DFT results

rock-salt aluminum phosphide (space group Fm3̄m) was studied in GGA-PBEsol, where its bulk elastic modulus equals 109 GPa. Experiment gives AlP (F-43m) a bulk modulus of 95 GPa.
Ga₄N₃P (space group P4̄3m) (on the lattice of Al4N3P) was studied in r²SCAN, where its bulk elastic modulus equals 196 GPa.
Within GGA-PBE, tantalum arsenide (space group I4₁md) is found to have a bulk elastic modulus of 179 GPa.
Within GGA-PBEsol, Sc2Ga2As3N (space group I4/mmm) is found to have a bulk elastic modulus of 98 GPa.